Simulation summary

Q: What does r2SCAN+rVV10 give for HgCd2SeS2 [Cmc21]?
A: The energy of formation is -0.6 eV/atom.

Task: estimate the r²SCAN result for Nb31CrGe15B [Cm].
Answer: energy of formation -0.5 eV/atom

Q: What does r²SCAN give for MgNiN [P42/mmc]?
A: The energy of formation is -0.4 eV/atom.

Q: What does GGA-PBEsol give for CaLa6ThC10 [P2/m]?
A: The energy of formation is -0.1 eV/atom.

Task: estimate the r2SCAN+rVV10 result for Ga(SO4)F [C2/c].
Answer: energy of formation -1.9 eV/atom

Q: What does r2SCANh give for Be3TaN3 [P-6m2]?
A: The energy of formation is -1.2 eV/atom.

Task: estimate the r2SCAN+rVV10 result for CsOH·3H2O [P21/c].
Answer: energy of formation -1.2 eV/atom

Task: estimate the r²SCAN result for CoNi9 [P21].
Answer: energy of formation 0.0 eV/atom

Task: estimate the r2SCAN+rVV10 result for Cd2TaF6 [P-1].
Answer: energy of formation -2.7 eV/atom

Q: What does r²SCAN give for Cu24AsSe6S5 [P1]?
A: The energy of formation is -0.1 eV/atom.

Q: What does r²SCAN give for Mg12Pt11Zn4 [R-3m] (no spin)?
A: The energy of formation is -0.7 eV/atom.

Task: estimate the r²SCAN result for Zn2O(SeO3) [P213].
Answer: energy of formation -1.3 eV/atom